Task: estimate the r²SCAN result for AlInGa2O6 [P-3m1].
Answer: calculated band gap E_g 2.56 eV